ordered In0.5Ga0.5S in R3m, No. 160, freestanding sheet, layer number N = 1 by PBEsol+D3 (remark: doubtful) -> electron affinity 4.12 eV
(010)-oriented RbYCdAs2 surface in Cmc2_1, No. 36, film 15.0 angstroms in thickness by PBE -> electron affinity 3.07 eV
ordered Bi2Se0.5S2.5 in Pm, No. 6, freestanding sheet, thickness of 3 layers by PBE+D3(BJ) (remark: doubtful) -> electron affinity 5.10 eV
(11-20)-oriented InAl2P3 surface in P3m1, No. 156, film 5.9 angstroms in thickness by PBEsol -> electron affinity 5.02 eV
ZrSnS4 in C2/m, sheet, 2 layers by PBE+D3(BJ) -> electron affinity 6.25 eV
diindium pentatelluride in Cmc2_1, No. 36, freestanding sheet, layer number N = 1 by HSE06@PBE -> electron affinity 3.69 eV
indium monosulfide, freestanding sheet by PBE+D3(BJ) -> electron affinity 4.52 eV
hafnium oxide, (001)-cut slab, approx. thickness 10 Å, S instead of the outermost O by PBEsol -> electron affinity 4.32 eV
(11-20)-oriented Li2TaSbO6 surface in R-3, No. 148, film 5.2 angstroms in thickness by PBEsol -> electron affinity 4.09 eV
(10-10)-oriented hexagonal cesium cadmium bromide surface, film 6.8 angstroms in thickness by revPBE -> electron affinity 2.11 eV
(010)-oriented Ge2ScSbTe5 surface in Cm, No. 8, film 11.9 angstroms in thickness by r2SCAN -> electron affinity 3.90 eV
AlBN2, freestanding sheet by r²SCAN+D4 -> electron affinity 1.67 eV